Calculations on Cs2O5Ti2 in C2/m with r2SCAN-L (remark: doubtful) yield a hole mass (harmonic mean over directions) of 4.232 m_e.
With DFT-PBEsol, we obtain for CGe2NZr4 in P-3m1 an energy of formation of -1.12 eV per atom.
With DFT-PBEsol, we obtain for AgAu5 in P4/mmm an energy of formation of -0.03 eV per atom.
With DFT-PBEsol, we obtain for CMoNTi in R-3m (on the lattice of TiNbCN) a density of states within about 0.2 eV of the Fermi level of 0.529 states/eV per atom.
Calculations on PdRu7 in Im-3m with DFT-PBEsol yield an energy of formation of 0.65 eV per atom.
With HSE06+D3(BJ), we obtain for AlGaTeSe2 in Cm a calculated band gap of 0.93 eV.
With r2SCAN+D3(BJ), we obtain for 2H-VTe2 in P63/mmc (remark: doubtful) a lowest optical phonon at the zone centre (negative if imaginary) of 22.22 cm⁻¹.
Calculations on beta-Ga2O3 (-1.5% biaxial strain in the (010) plane) with DFT-r2SCAN yield a calculated smallest direct gap of 3.169 eV. When unstrained Ga2O3 (β, C2/m) is measured, the smallest direct gap is 4.9 eV (ARPES).
Calculations on Hf2PbGeO8 in Cmmm with DFT-r2SCAN yield a hole mass (harmonic mean over directions) of 1.950 m_e.
With AM05, we obtain for BaInRhSn in R3m a volume of 27.6 Å³ per atom.
With RPA@r2SCAN, we obtain for HfIn5 in Cmmm an energy of formation of 0.02 eV per atom.
Calculations on CsInO4RbTl in P2/m with MACE-MPA-0 (machine-learned potential) yield a transverse speed of sound in a polycrystal of 2.095 km/s and an elastic Debye temperature of 268.3 K.